DFT results

Crystal  Space group  System  Method  Remark  E$_{pl}$ of the lowest plasmon mode (best-conducting or average polarization) [eV]
PtY$_2$Ge  P2$_1$/m, no. 11  -  r2SCAN, for the best-conducting or the mean polarisation  above a zero of ε1 at 0.89 eV that is too damped to count  14.39
NbSiSb  P4/nmm, no. 129  -  r2SCAN, for the best-conducting or the mean polarisation  above a zero of ε1 at 0.45 eV that is too damped to count  19.16
VSc$_3$O  P4/mmm, no. 123  -  r2SCAN, for the best-conducting or the mean polarisation  above a zero of ε1 at 0.32 eV that is too damped to count  8.42
Ba2PtGa  R3m  -  r2SCAN, for the best-conducting or the mean polarisation  above a zero of ε1 at 0.77 eV that is too damped to count  3.67
TlTi$_5$  R32, no. 155  -  r2SCAN, for the best-conducting or the mean polarisation  above a zero of ε1 at 0.26 eV that is too damped to count  16.38
NiSc  Pm-3m, no. 221  wavelength: 250, thickness: 10  PBEsol, for the best-conducting or the mean polarisation  above a zero of ε1 at 1.94 eV that is too damped to count  12.88
In$_3$Te$_2$Se$_2$  C2/m, no. 12  wavelength: 633, thickness: 10  PBEsol, for the best-conducting or the mean polarisation  above a zero of ε1 at 0.83 eV that is too damped to count  14.39
A15 IrTi$_3$  Pm-3n, no. 223  -  r2SCAN, for the best-conducting or the mean polarisation  above a zero of ε1 at 1.21 eV that is too damped to count  10.46
CuSc$_3$  Pnma, no. 62  -  r2SCAN, for the best-conducting or the mean polarisation  above a zero of ε1 at 3.64 eV that is too damped to count  12.90
Mn$_2$ThGe$_2$  I4/mmm, no. 139  -  r2SCAN, for the best-conducting or the mean polarisation  above a zero of ε1 at 0.39 eV that is too damped to count  15.69
2H-AgNiO2  P63/mmc  -  r2SCAN, for the best-conducting or the mean polarisation  above a zero of ε1 at 1.22 eV that is too damped to count  7.95
La2In3Bi3  Pmmm  -  r2SCAN+rVV10, for the best-conducting or the mean polarisation  -  11.32
Ga$_2$Ta$_3$Hf  Fmm2, no. 42  -  r2SCAN, for the best-conducting or the mean polarisation  above a zero of ε1 at 2.26 eV that is too damped to count  19.11
C14 MgCo2  P63/mmc  -  r2SCAN, for the best-conducting or the mean polarisation  -  13.02